Calculated properties

crystal & system & method & remark & result \\
\hline
gaseous GaF(NH2) & name: amidofluorogallium & binary-encounter-Bethe (BEB) theory on G0W0 levels//ωB97X-D3(BJ) & this method missed its lab check & peak total electron-impact ionization cross section 7.02 Å² \\
gaseous W(CO)3(NH3) & name: amminetricarbonyltungsten & binary-encounter-Bethe (BEB) theory on G0W0 levels//ωB97X-D3(BJ) & not checked against measurements & peak total electron-impact ionization cross section 20.6 Å²; electron energy at the peak of the ionization cross section 76 eV \\
gaseous [InCl3]2 & name: indium trichloride dimer & binary-encounter-Bethe (BEB) theory on Hartree-Fock orbitals with an ωB97M-V threshold & this method missed its lab check & peak total electron-impact ionization cross section 23.7 Å² \\
gaseous Al(vinyl)Cl & name: chloro(vinyl)aluminium & binary-encounter-Bethe (BEB) theory on G0W0 levels//ωB97X-D3(BJ) & this method missed its lab check & peak total electron-impact ionization cross section 12.1 Å² \\
gaseous CuCp(thf) & name: (cyclopentadienyl)(tetrahydrofuran)copper & binary-encounter-Bethe (BEB) theory on G0W0 levels//ωB97X-D3(BJ) & not checked against measurements & peak total electron-impact ionization cross section 29.2 Å²; electron energy at the peak of the ionization cross section 81 eV \\
gaseous Al(OEt) & name: ethoxoaluminium & binary-encounter-Bethe (BEB) theory on G0W0 levels//ωB97X-D3(BJ) & this method missed its lab check & peak total electron-impact ionization cross section 11.1 Å² \\
gaseous SiMe3(NHtBu) & name: (tert-butylamino)trimethylsilane & binary-encounter-Bethe (BEB) theory on Hartree-Fock orbitals with an ωB97M-V threshold & this method missed its lab check & peak total electron-impact ionization cross section 24.6 Å² \\
gaseous Ru(PMe3) & name: (trimethylphosphine)ruthenium & binary-encounter-Bethe (BEB) theory on G0W0 levels//ωB97X-D3(BJ) & not checked against measurements & peak total electron-impact ionization cross section 23.8 Å²; electron energy at the peak of the ionization cross section 64 eV \\
gaseous InF2Br & name: bromodifluoroindium & binary-encounter-Bethe (BEB) theory on Hartree-Fock orbitals with an ωB97M-V threshold & this method missed its lab check & peak total electron-impact ionization cross section 8.76 Å² \\
gaseous W(CO)(PH3) & name: carbonyl(phosphine)tungsten & binary-encounter-Bethe (BEB) theory on G0W0 levels//ωB97X-D3(BJ) & not checked against measurements & peak total electron-impact ionization cross section 17.2 Å²; electron energy at the peak of the ionization cross section 62 eV \\
gaseous GaMe2(NHMe) & name: dimethyl(methylamido)gallium & binary-encounter-Bethe (BEB) theory on Hartree-Fock orbitals with an ωB97M-V threshold & this method missed its lab check & peak total electron-impact ionization cross section 14.3 Å² \\
gaseous GeF4(OH2) & name: aquatetrafluorogermanium & binary-encounter-Bethe (BEB) theory on Hartree-Fock orbitals with an ωB97M-V threshold & this method missed its lab check & peak total electron-impact ionization cross section 8.08 Å² \\
gaseous WCl5(NCMe) & name: (acetonitrile)pentachlorotungsten & binary-encounter-Bethe (BEB) theory on G0W0 levels//ωB97X-D3(BJ) & not checked against measurements & peak total electron-impact ionization cross section 29.9 Å²; electron energy at the peak of the ionization cross section 68 eV \\
gaseous BCl(NH3) & name: amminechloroboron & binary-encounter-Bethe (BEB) theory on G0W0 levels//ωB97X-D3(BJ) & this method missed its lab check & peak total electron-impact ionization cross section 9.59 Å² \\
gaseous AlH(NMe2) & name: (dimethylamido)hydridoaluminium & binary-encounter-Bethe (BEB) theory on G0W0 levels//ωB97X-D3(BJ) & this method missed its lab check & peak total electron-impact ionization cross section 12.5 Å² \\
gaseous AlF3 & name: aluminium trifluoride & binary-encounter-Bethe (BEB) theory on Hartree-Fock orbitals with an ωB97M-V threshold & this method missed its lab check; its ionization threshold is unsure & peak total electron-impact ionization cross section 4.90 Å² \\